- α-quartz SiO2(0001), geminal silanol density 9.7 nm⁻², loaded with 2.8 nm⁻² HCl, one impact of a neutral 25 eV Ar atom, incident along the normal, on a line that passes 1.88 Å from Cl 2.1 Å above the top and 0.48 Å from H 0.6 Å above the top, slab at 0 K, at the moment of the greatest force on the projectile: PBEsol on r2SCAN geometries (remark: not checked against measurements; one trajectory, not a mean) potential energy V (zero for the slab at rest with the projectile far away) 7.48 eV
- Br-terminated Si(100)-(2×1) (one Br per dimer atom), one impact of a neutral 25 eV Br atom, incident at 0° to the surface normal, trajectory 0.93 Å from Br (height 2.1 Å above the top) and 0.70 Å from a top-level Si, 0 K slab, snapshot at peak projectile force: r2SCAN meta-GGA (remark: not checked against measurements; one trajectory, not a mean) potential energy V (zero for the slab at rest with the projectile far away) 9.01 eV